* InGaZnO₄ in the amorphous phase, O atom (of those within 4 Å) whose 1s level changes most at an O vacancy (charge 0): LAK on r2SCAN geometries (remark: such values missed their lab check; a learned potential made the glass; some sites may ionize in a larger cell; some sites include a lasting rearrangement of the glass) size of the quadrupole coupling C_Q of ¹⁷O (mean over the 5 sites where it's bonded to 1 In, 1 Ga and 2 Zn) 2.33 MHz, size of the quadrupole coupling C_Q of ¹⁷O (mean over the 4 sites where it's bonded to 1 In and 3 Zn) 2.38 MHz
* In-Ga-O in the amorphous phase (In:Ga at. ratio 3:1), O atom (neighbours Ga at 1.84 Å (which has 3 O), Ga at 1.91 Å (4 O), In at 2.27 Å (6 O); 2.16 Å from the defect) at an O vacancy (charge +1; the missing O was bonded to 1 In and 2 Ga; nearest metals Ga at 1.7 Å, Ga at 2.2 Å, In at 2.2 Å, In at 3.2 Å and Ga at 3.2 Å): LAK on r2SCAN geometries (remark: not checked against measurements; a learned potential made the glass; this form is never the stable one in HSE06) isotropic ¹⁷O hyperfine coupling -57.0 MHz, principal ¹⁷O hyperfine value (smallest in size) -44.1 MHz, principal ¹⁷O hyperfine value (middle in size) -44.7 MHz, principal ¹⁷O hyperfine value (largest in size) -82.2 MHz
* the gas-phase dissociative ionization e⁻ + SbOCl2 → SbOCl + Cl⁺ + 2 e⁻: B2GP-PLYP-D3(BJ)//ωB97X-D3(BJ) (remark: not checked against measurements) thermochemical threshold energy at 0 K 14.38 eV
* gaseous MoCl(OH), name: chloro(hydroxo)molybdenum: CCSD(T)//ωB97X-D3(BJ) (remark: not checked against measurements) vertical ionization energy 8.34 eV, adiabatic ionization energy 7.86 eV, vertical electron affinity 1.01 eV, adiabatic electron affinity 1.55 eV, anion vertical detachment energy 1.99 eV
* Σ5 (210)[001] symmetric tilt grain boundary in bcc Fe: DFT-r2SCAN (remark: not checked against measurements; r2SCAN probably overstates its magnetism) work of separation 3.63 J/m²
* the gas-phase dissociative ionization e⁻ + N(OH) → N + OH⁺ + 2 e⁻: CCSD(T)//ωB97X-D3(BJ) (remark: not checked against measurements) thermochemical threshold energy at 0 K 15.84 eV
* ZnS (F-43m), perfect 60° dislocation, Burgers vector 1/2⟨110⟩, line along ⟨110⟩, glide plane (111), core structure: glide set, with a 5/7 ring and a single period, dipole array with cores 19 Å apart: HSE06 on r2SCAN geometries (remark: the same calculation in r2SCAN missed its lab check; depends a little on where the elastic correction puts the line; the structures' cores lie at unlike spacings) core energy above that of the lowest structure in r2SCAN (mean of the S and Zn cores) 0.111 eV/Å
* monolayer MoS2, with one top S in 16 missing, etch step NF3(g) → F (on 2 Mo) + NF2 (near the surface, with no covalent bond to it) (NF3 breaking its N-F bond), 1.40 nm² cell: r2SCAN+rVV10 (remark: its k-points omit Γ, so the gap may be too wide) highest occupied level of the slab (before the step, relative to vacuum) -6.07 eV, lowest unoccupied level of the slab (before the step, relative to vacuum) -4.85 eV